First-principles data

bare Cu(111) slab, reaction Ru(tmm)(CO)3 → Ru(tmm)(CO)2* + CO* (Ru(tmm)(CO)3 = tricarbonyl(trimethylenemethane)ruthenium) at a full inhibitor layer of 1,3-dimethylimidazol-2-ylidene (bound by IMe → C5H7N2* + ½ H2; 3.4 per nm²), less one molecule per cell,, 1.48 nm² surface unit cell by r2SCAN+rVV10 (remark: the inhibitors move aside, over an unknown barrier) → Ru–C distance between the reacting atoms in the transition state 2.48 Å, Ru–Cu distance between the reacting atoms in the transition state 2.78 Å, C–Cu distance between the reacting atoms in the transition state 1.87 Å